Simulation summary

compound	symmetry	system	functional	remark	surface energy [J m⁻²]
CuZnAs	P63mc	(11-20) surface, 4.1 Å film	r2SCAN	-	0.5
orthorhombic Zr4TiZn (010)	Cmmm	12.9 Å thick film	HISS	doubtful: it includes the strain energy of another functional's geometry	1.8
InBi	P4/nmm	(101) surface, 13.8 Å film	vdW-DF3-opt1	doubtful: it includes the strain energy of another functional's geometry	0.5
cubic Rh2NiGe (110)	Fm-3m	8.3 Å thick film	SOGGA	doubtful: it includes the strain energy of another functional's geometry	2.0
orthorhombic BeZn2S3 (010)	Imm2	16.5 Å thick film	HSE06	-	0.5
tetragonal Y3Ge2 (101)	P4/mbm	3.7 Å thick film	r2SCAN	-	1.4
tetragonal Ru2CoNi2Al5 (110)	P4/mmm	4.2 Å thick film	SevenNet-l3i5 (machine-learned potential)	-	1.9
cubic VRuRhZn (110)	F-43m	6.3 Å thick film	r²SCAN+SOC	-	2.5
monoclinic Zr2Ta2WC5 (100)	C2/m	9.2 Å thick film	r2SCAN	-	3.3
Hf2Mn3Ge	P63/mmc	(10-10) surface, 8.5 Å film	HISS	doubtful: it includes the strain energy of another functional's geometry	1.8
trigonal PtNi5 (10-10)	P-3m1	4.4 Å thick film	MEAM (force field)	-	1.7
rhombohedral Sc2AsS (11-20)	R-3m	9.3 Å thick film	PBEsol	-	1.3
orthorhombic TiTa2Ge6 (001)	C222	6.7 Å thick film	r2SCAN	-	2.0
cubic Sr8N4O (001)	F-43m	16.2 Å thick film	PBEsol	-	0.5
MgCdTe2	Pmc21	(110) surface, 15.8 Å film	r²SCAN+D4	-	0.4
HfTi3Si4	Pmc21	(010) surface, 10.1 Å film	PET-OMat-S (machine-learned potential)	-	2.3